Computed values

| Compound | Symmetry | System | Method | Result |
|---|---|---|---|---|
| BaBeGeO₄ | Cm | lattice parameters set to BaBeSiO₄ values | r2SCAN+D3(BJ)-ATM | mean electronic relative permittivity 3.047; long-wavelength refractive index (mean over directions) 1.746 |
| Heusler NbRu₂Ga | Fm3̄m | - | PBEsol | theoretical band gap 0.00 eV |
| Al₃Ge | Fm3̄m | - | PET-OMat-S (machine-learned potential) | energy of formation 0.17 eV/atom |
| Y2Co2Te | P-6m2 | - | PBEsol | density of states within about 0.2 eV of the Fermi level 0.921 states/eV per atom; spin polarisation near the Fermi level -44.03 %; shear modulus (Hill average) 43.83 GPa; Young's modulus (Hill average) 113.9 GPa; elastic constant C11 154.2 GPa; elastic constant C12 70.82 GPa |